Formula & System & Functional & Remark & log₁₀(k$_{TST}$/s⁻¹) per bond (80 °C, [etchant] = 1 M) \\
\hline
the aqueous oxidation of the Ge-Si bond of Ge(OH)3-SiH3 (a cluster model of SiGe) by HO2⁻ & 3 further explicit waters, etchant at 1 mol/L, multistep oxidation & LC-ωPBE-D3(BJ)/SMD//B3LYP-D4 & this method missed its lab check; the change with temperature is unreliable; ωB97M-V's barriers for Ge and SiGe are far above those from measured etch rates & -0.8 \\
aqueous cleavage of the Si-F bond of Si(OH)3-F by HO2⁻ (keeping its O-O bond) & with 3 extra explicit water molecules and 1 M etchant, via an associative route & PBE0-D3(BJ)/SMD//B3LYP-D4 & this method missed its lab check; the change with temperature is unreliable & 7.1 \\
the aqueous cleavage of the Ga-P bond of Ga(OH)2(H2O)-PH2 (a cluster model of GaP) by OH⁻ & 4 further explicit waters, etchant at 1 mol/L, hydrolysis & PBE0-D3(BJ)/SMD//B3LYP-D4 & this method missed its lab check; the change with temperature is unreliable; the vibrations don't confirm a saddle; the metal has fewer neighbors than in many solids, so may react far more easily than its film; the metal may hold too few waters; ωB97M-V's barriers on metals are below measured ones & -0.6 \\
splitting of the Zn(OH)(H$_2$O)$_2$-OSn(OH)$_3$ cluster at its Zn-O linkage by HF$_2$⁻ in aqueous medium (model for IGZO, ITO and other In, Ga, Zn or Sn oxides) & 3 extra explicit H2O, [etchant] = 1 M, incoming ligand coordinates to the metal first & r2SCAN-D4/SMD//B3LYP-D4 & this method missed its lab check; the change with temperature is unreliable; the metal has fewer neighbors than in many solids, so may react far more easily than its film; the metal may hold too few waters; ωB97M-V's barriers on metals are below measured ones; forms with a further bridge, which can be much lower, were left out & 7.6 \\